DFT results

1. clean c-TaN(100) with a distorted structure, surface Ta atom (bonded to 5 N, and to C of the adsorbate; 0.6 Å below the adsorbate-free surface's top heavy atom) beside intact adsorbed Pt(MeCp)Me3, θ = 0.65 nm⁻²: RPBE ΔSCF on r²SCAN+rVV10 geometries (remark: its lab check passed, but had no case like this; the thin slab distorts; the surface is metastable, as it has a lower form; partly dissociated, with a bond stretched by over 18%; the slab is probably too thin, so it may be 0.4 eV off; its calibration, in a metal, may not carry over) Ta 4f7/2 core-level binding energy relative to E_F (calibrated against one experimental peak) 23.82 eV
2. pristine Ta(110), surface Ta atom (bonded to 10 Ta, and to 2 C and W of the adsorbate; level with the adsorbate-free surface's top heavy atom; one of 2 alike) beside the adsorbed product of the step W(CO)5* → W(CO)4* + CO* (earlier: W(CO)6 dissociates at its bond to CO), θ = 0.81 nm⁻²: r²SCAN ΔSCF on r²SCAN+rVV10 geometries (remark: its lab check passed, but had no case like this; the product may have lower forms) Ta 4f7/2 core-level binding energy relative to E_F (calibrated against one experimental peak) 22.06 eV, Ta 4f7/2 core-level shift with respect to the substrate line 0.49 eV, initial-state contribution to the Ta 4f7/2 core-level shift relative to the substrate peak 0.33 eV, ΔBE_final(Ta 4f7/2) vs. substrate peak 0.16 eV